{"formula": "C11b NbSi₂", "xc": "r²SCAN", "net magnetization [μB/atom]": 0.00}
{"formula": "AlY₃Sb₄", "sg": "No. 31", "xc": "r2SCAN+rVV10", "formation energy per atom [eV/atom]": -1.02}